Computed values

BaYAgSe3 [Cmcm], holes | HSE06+SOC | Seebeck coefficient α for a doping density of 1e+18/cm³ at 600 K: 549 μV K⁻¹ | Seebeck coefficient α for a doping density of 1e+19/cm³ at 600 K: 355 μV K⁻¹ | Seebeck coefficient α for a doping density of 1e+20/cm³ at 600 K: 185 μV K⁻¹ | Seebeck coefficient α for a doping density of 1e+21/cm³ at 600 K: 64 μV K⁻¹
1T-Te₂Ti | DFT-r2SCAN | Fermi-surface rms of the electron group velocity: 0.40 ×10⁶ m/s | DOS at EF summed over both spin channels: 0.39 per eV per atom | λep: 0.29 | transport electron-phonon coupling constant: 0.46 | phonon energy at which the cumulative transport electron-phonon coupling reaches half its total: 15 meV | ħω_ph at 50% of cumulative ρ(77 K): 14 meV
rhombohedral As₂CaIn₂ [R3̄m] | r2SCAN+SOC (remark: The undoped crystal's own electrons and holes change the coefficient by 10 μV/K or more up to 10¹⁸ per cm³ at 600 K and up to 10¹⁹ at 900 K, and the second set's often at heavier doping and lower temperature too. Those values hang on the gap, and on giving electrons and holes the same relaxation time. r2SCAN usually makes a gap too narrow. HSE06 gives these bands a gap of 0.45 eV) | 300 K thermoelectric power (TEP) without doping: -139 μV K⁻¹ | 600 K thermoelectric power (TEP) without doping: -47 μV K⁻¹ | 900 K thermoelectric power (TEP) without doping: -21 μV K⁻¹
CoAl2F9 [C2/m] | r2SCAN+U (remark: has imaginary modes) | phonon ω_min (imaginary modes negative): -194 cm⁻¹ | phonon cutoff frequency: 777 cm⁻¹ | frequency of the highest longitudinal optical (LO) mode at the Γ point: 777 cm⁻¹
orthorhombic BeS₂Zn [Pna2₁] | DFT-r2SCAN | spontaneous polarisation: 70.8 μC/cm2 | switching energy barrier ΔE (upper limit): 202 meV atom⁻¹ | upper bound to the double-well depth of the polar distortion: 202 meV atom⁻¹ | intrinsic coercive field Ec (upper bound): 41.1 MV/cm | excess energy of the non-polar reference phase over the polar crystal: 202 meV atom⁻¹
trigonal GeInIrO₆ [P3̄1c], 300 K | DFT-r2SCAN | κ_lat (a axis): 14 W/(m·K) | lattice thermal conductivity κl in the b direction: 14 W/(m·K) | κL along c: 9.8 W/(m·K)
CaFeO2 [P-421m] | r2SCAN+U | average second-order on-site IFC of Ca atoms: 129 N/m | average second-order on-site IFC of Fe atoms: 186 N/m | average second-order on-site IFC of O atoms: 151 N/m
hexagonal F₆K₃NO₃Si [P6₃/mmc] | DFT-r2SCAN | one-dimensional r.m.s. amplitude of vibration of potassium atoms at 0 K: 0.064 Å | one-dimensional r.m.s. amplitude of vibration of silicon atoms at 0 K: 0.049 Å | one-dimensional r.m.s. amplitude of vibration of nitrogen atoms at 0 K: 0.060 Å | one-dimensional r.m.s. amplitude of vibration of oxygen atoms at 0 K: 0.073 Å | one-dimensional r.m.s. amplitude of vibration of fluorine atoms at 0 K: 0.072 Å